Calculated properties

Compound, Symmetry, Case, Method, V/N [A^3/atom]
GeBi2S2Te2, I-4m2, at 8 GPa, DFT (PBEsol), 24.0